Within harmonic transition-state theory on optB88-vdW//rev-vdW-DF2, COH* → OH* + C* on Si-terminated CoSi2(111) (remark: the same calculation in rev-vdW-DF2 missed its lab check on barriers; the surface itself rearranges; a lower minimum than the products' lies just after the saddle) is found to have a log10 kb (s⁻¹ per site, unit coverages) at 300 °C of 2.7.
Within harmonic transition-state theory on r2SCAN+rVV10//rev-vdW-DF2, the decomposition of adsorbed SiH3Cl to adsorbed SiH2Cl and adsorbed H on silicon-terminated C54 TiSi2(111) with 17.6 preadsorbed titanium atoms per square nanometer (surface cell area 1.36 nm²) (remark: the same calculation in rev-vdW-DF2 missed its lab check on clean surfaces' barriers; the program warned about an electronic state; an adsorbed state may be short-lived; the path may rise further; only an estimate, as no saddle converged; may be too fast, as any rise to the separated fragments isn't counted; a reactant or product has no intact minimum; further bonds break past the saddle) is found to have a log10 kb (s⁻¹ per site, unit coverages) at 300 °C of -14.5.
Within harmonic transition-state theory on rev-vdW-DF2, Al(CH3)Br* → AlBr* + CH3* on Mo(110) (remark: this method missed its lab check on barriers; the barrier may be far too high, as the path may not begin at the reactant's lowest pose; no saddle, as the path falls straight to the products) is found to have a log10 kb (s⁻¹ per site, unit coverages) at 300 °C of 7.1.
Within harmonic transition-state theory on r2SCAN+rVV10//rev-vdW-DF2, the surface reaction SiCl3N(C(CH3)(NCH3))(CH3)(ads) → Me-amd(ads) + SiCl3(ads) on RhSi(011) (MnP structure, Si termination, b < a < c) (Me-amd: N,N'-dimethylacetamidinate) (remark: the same calculation in rev-vdW-DF2 missed its lab check on barriers; a lower path, on which other bonds change too, may exist; only an estimate, as no saddle converged) is found to have a log10 kb (s⁻¹ per site, unit coverages) at 300 °C of -10.0 and a log10 of the reactive sticking coefficient at 300 °C of -5.8.
the reaction SiH3Cl* → SiH2Cl* + H* on Si-terminated hexagonal MoSi2(10-11) was studied in harmonic transition-state theory on rev-vdW-DF2 (remark: this method missed its lab check on barriers; a pose with a barely broken bond is lower; the saddle is mainly another motion than the bond's breaking; further bonds break past the saddle), where its log10 kb (s⁻¹ per site, unit coverages) at 300 °C equals 2.9.
the surface reaction CH3NH* → CH3N* + H* on the Si-terminated PtSi(011) surface (axes b < a < c) was studied in harmonic transition-state theory on r2SCAN+rVV10//rev-vdW-DF2 (remark: the same calculation in rev-vdW-DF2 missed its lab check on barriers; the surface itself rearranges), where its log10 kb (s⁻¹ per site, unit coverages) at 300 °C equals 2.7.
the reaction Si2H6* + Cl* → SiH3SiH2* + HCl* on Si-terminated ZrSi2(021) (axes c < a < b) was studied in harmonic transition-state theory on optB88-vdW//rev-vdW-DF2 (remark: the same calculation in rev-vdW-DF2 missed its lab check on barriers), where its log10 kb (s⁻¹ per site, unit coverages) at 300 °C equals 5.4.
RuH2(PF3)3* → RuH2(PF3)2* + PF3* on Ru(0001) was studied in harmonic transition-state theory on optB88-vdW//rev-vdW-DF2 (remark: the same calculation in rev-vdW-DF2 missed its lab check on barriers; a ligand is bound by another atom than usual; an earlier saddle may be higher), where its log10 kb (s⁻¹ per site, unit coverages) at 300 °C equals 8.4.
Within harmonic transition-state theory on RPBE//rev-vdW-DF2, *CH2CHC → *CH2 + *CHC on CoSi(100) (Co/Si-terminated, Si precoverage 15.4 nm⁻²) (surface cell area 1.17 nm²) (remark: the surface itself rearranges; the barrier may be too high, as the path starts above the reactants' lowest state) is found to have a log10 kb (s⁻¹ per site, unit coverages) at 300 °C of -9.7.
Within harmonic transition-state theory on RPBE//rev-vdW-DF2, the fragmentation of surface-bound Ir(cyclo[C(CH2)CHCHCHCH])(chd) into Ir(chd) and cyclo[C(CH2)CHCHCHCH] adsorbates on iridium (211) (chd: 1,3-cyclohexadiene) (remark: an earlier saddle may be higher) is found to have a log10 kb (s⁻¹ per site, unit coverages) at 300 °C of 4.0.
Within harmonic transition-state theory on rev-vdW-DF2, loss of one H from SiH3OC(CH3)(CHC(CH3)(O))* to form SiH2OC(CH3)(CHC(CH3)(O))* and H* on cobalt (0001) (remark: this method missed its lab check on barriers; the path may rise further; it probably has a faster way to split; only an estimate, as no saddle converged; further bonds break past the saddle) is found to have a log10 kb (s⁻¹ per site, unit coverages) at 300 °C of -9.4 and a log10 of the reactive sticking coefficient at 300 °C of -0.2.
Within harmonic transition-state theory on r2SCAN+rVV10//rev-vdW-DF2, the reaction HCl* → Cl* + H* on Ni/Si-terminated NiSi(111) precovered with 3.5 Cl per nm² (surface cell area 1.16 nm²) (remark: the same calculation in rev-vdW-DF2 missed its lab check on clean surfaces' barriers; the layer rearranges into a higher form than its reference, and a lower one may exist) is found to have a log10 kb (s⁻¹ per site, unit coverages) at 300 °C of 1.1.
the decomposition of chemisorbed or physisorbed AlHI2 to surface-bound AlI2 and H on Al/Co-terminated CoAl(110) was studied in harmonic transition-state theory on optB88-vdW//rev-vdW-DF2 (remark: the same calculation in rev-vdW-DF2 missed its lab check on barriers; a bond is so stretched that an adsorbate may be little more than its pieces; only an estimate, as no saddle converged), where its log10 kb (s⁻¹ per site, unit coverages) at 300 °C equals 6.0.
CH2C(CH)CH2(ads) → CH2CCH2(ads) + CH(ads) on Si-terminated t-WSi2(112) was studied in harmonic transition-state theory on optB88-vdW//rev-vdW-DF2 (remark: the same calculation in rev-vdW-DF2 missed its lab check on barriers; the surface itself rearranges; the barrier may be too low, as DFT didn't follow the whole path), where its log10 kb (s⁻¹ per site, unit coverages) at 300 °C equals 1.3.
Within harmonic transition-state theory on RPBE//rev-vdW-DF2, the bond scission of adsorbed CH3CH2CH3 that gives CH3CH2CH2* and H* on copper (111) is found to have a log10 kb (s⁻¹ per site, unit coverages) at 300 °C of 7.8 and a log10 of the reactive sticking coefficient at 300 °C of -19.9.
Within harmonic transition-state theory on optB88-vdW//rev-vdW-DF2, the elementary step AlH2F* → AlH2* + F* on the Al-terminated (110) surface of γ-TiAl (remark: the same calculation in rev-vdW-DF2 missed its lab check on barriers) is found to have a log10 kb (s⁻¹ per site, unit coverages) at 300 °C of 11.9 and a log10 of the reactive sticking coefficient at 300 °C of 0.0.
Within harmonic transition-state theory on r2SCAN+rVV10//rev-vdW-DF2, the reaction TiF4* + AlI2* → AlFI2* + TiF3* on the Al-terminated Al3Ti(110) surface (remark: the same calculation in rev-vdW-DF2 missed its lab check on barriers; may include the slab's own magnetism) is found to have a log10 kb (s⁻¹ per site, unit coverages) at 300 °C of 10.2.
Within harmonic transition-state theory on RPBE//rev-vdW-DF2, the reaction Sc(acac)3* → Sc(CH3C(O)CHC(CH2)O)(acac)2* + H* on Al/Sc-terminated Al3Sc(111) (acac: acetylacetonate) is found to have a log10 kb (s⁻¹ per site, unit coverages) at 300 °C of 5.0 and a log10 of the reactive sticking coefficient at 300 °C of -25.4.
Within harmonic transition-state theory on optB88-vdW//rev-vdW-DF2, the reaction MoCp(NH)* + H* → Mo(NH)* + CpH* on Mo/N-terminated β-Mo2N(001) (remark: the same calculation in rev-vdW-DF2 missed its lab check on barriers; the program warned about an electronic state; the saddle is only one stage's, and another may be higher; the barrier may be too low, as DFT didn't follow the whole path; DFT didn't follow the whole path; the saddle is mainly another motion than the bond's breaking) is found to have a log10 kb (s⁻¹ per site, unit coverages) at 300 °C of 3.1.
Within harmonic transition-state theory on RPBE//rev-vdW-DF2, the reaction Rh(EtCp)(CO)2* + O* → Rh(cyclo[C(CHCH3)CHCHCHCH])(CO)2* + OH* on Rh(111) (remark: a ligand is bound by another atom than usual; the barrier may be too low, as DFT didn't follow the whole path) is found to have a log10 kb (s⁻¹ per site, unit coverages) at 300 °C of 8.7.
Within harmonic transition-state theory on r2SCAN+rVV10//rev-vdW-DF2, CH2NC* dissociation into CHNC* + H* on ScSi(010) (Sc/Si termination, c < a < b setting) (remark: the same calculation in rev-vdW-DF2 missed its lab check on barriers; the program warned about an electronic state) is found to have a log10 kb (s⁻¹ per site, unit coverages) at 300 °C of 5.7.
Within harmonic transition-state theory on RPBE//rev-vdW-DF2, the surface step WO2Cl2* + Al* → WO2Cl* + AlCl* on the (110) face of tungsten (remark: the barrier may be too low, as DFT didn't follow the whole path) is found to have a log10 kb (s⁻¹ per site, unit coverages) at 300 °C of 1.9.
the Ir(CH2CHCH2)2 + H → Ir(CH2CHCH2) + CH3CHCH2 reaction with all species adsorbed on Al/Ir-terminated IrAl(110) was studied in harmonic transition-state theory on optB88-vdW//rev-vdW-DF2 (remark: the same calculation in rev-vdW-DF2 missed its lab check on barriers; the path may not begin at the reactant's pose), where its log10 kb (s⁻¹ per site, unit coverages) at 300 °C equals 4.5.
Within harmonic transition-state theory on optB88-vdW//rev-vdW-DF2, the reaction Al(hfac)Cl2* → AlCl2* + hfac* on Al-terminated θ-CuAl2(001) (hfac: hexafluoroacetylacetonate) (remark: the same calculation in rev-vdW-DF2 missed its lab check on barriers; the surface itself rearranges; DFT didn't follow the whole path) is found to have a log10 kb (s⁻¹ per site, unit coverages) at 300 °C of 3.3.
Within harmonic transition-state theory on r2SCAN+rVV10//rev-vdW-DF2, loss of one H atom from adsorbed Si2H6 to the surface, forming SiH3SiH2* and H*, on Si-terminated TaSi2(10-12) (remark: the same calculation in rev-vdW-DF2 missed its lab check on barriers; it probably has a faster way to split; the saddle is mainly another motion than the bond's breaking; further bonds break past the saddle) is found to have a log10 kb (s⁻¹ per site, unit coverages) at 300 °C of 6.9 and a log10 of the reactive sticking coefficient at 300 °C of 0.0.
Within harmonic transition-state theory on RPBE//rev-vdW-DF2, SiI(ads) + H(ads) → HI(ads) + Si(ads) on Si-terminated NbSi2(10-12) (remark: the saddle is mainly another motion than the bond's breaking) is found to have a log10 kb (s⁻¹ per site, unit coverages) at 300 °C of 9.0.
Within harmonic transition-state theory on RPBE//rev-vdW-DF2, the bond scission of adsorbed CH3CH2CH3 that gives CH3CH2CH2* and H* on nickel (111) is found to have a log10 kb (s⁻¹ per site, unit coverages) at 300 °C of 9.7 and a log10 of the reactive sticking coefficient at 300 °C of -13.7.
Within harmonic transition-state theory on RPBE//rev-vdW-DF2, *Al(C2H5)2 + *RhF6 → *Al(C2H5)2F + *RhF5 on the mixed Al/Rh-terminated RhAl(110) surface (remark: only an estimate, as no saddle converged) is found to have a log10 kb (s⁻¹ per site, unit coverages) at 300 °C of -21.8.
the reaction cyclo[CCCHCHCH]* → CHCHCHCC* on Al-terminated RuAl(100) precovered with 5.6 Cl per nm² (surface cell area 1.07 nm²) was studied in harmonic transition-state theory on r2SCAN+rVV10//rev-vdW-DF2 (remark: the same calculation in rev-vdW-DF2 missed its lab check on clean surfaces' barriers; the surface itself rearranges; the search may have missed a lower arrangement of the layer), where its common logarithm of the rate constant of the back reaction in s⁻¹ at 300 °C equals 3.7.
the fragmentation of adsorbed Al(C2H5)I into AlI and C2H5 adspecies on Al-terminated Al3Ta(110) was studied in harmonic transition-state theory on optB88-vdW//rev-vdW-DF2 (remark: the same calculation in rev-vdW-DF2 missed its lab check on barriers; the surface itself rearranges; the saddle has no imaginary mode on a rigid slab), where its log10 kb (s⁻¹ per site, unit coverages) at 300 °C equals 9.8.